Calculated properties

Compound & Symmetry & Functional & Mass per unit volume [g/cm^3] & Energy above the convex hull of competing phases [meV atom⁻¹] & Cohesive energy per atom [eV per atom] \\
\hline
InIr3S6 & R3 & r2SCAN & 8.30 & 56 & 4.66 \\
La2PdSe4 & Pna21 & r2SCAN+rVV10 & 6.61 & 14 & 5.16 \\